Computed values

We ran r2SCAN meta-GGA on Mg substituting for Cu at the (101)[010] symmetric tilt grain boundary in θ-CuAl2 (substituting for Cu 1.6 Å from the boundary plane, one solute atom per 0.92 nm²) (remark: not checked against measurements; a lower structure of the clean boundary exists) and found that its segregation energy relative to a substitutional site in bulk CuAl2 (negative = favorable segregation) is -0.36 eV.